At the r2SCAN+U level, monoclinic Fe1 O6 Sr2 Y1 [No. 14] shows a shear modulus of 65 GPa and a Young's modulus of 170 GPa.